According to optB88-vdW, GaSe (space group Fm-3m) has an electronic density of states near the Fermi level (within about 0.2 eV) of 0.459 states/eV per atom.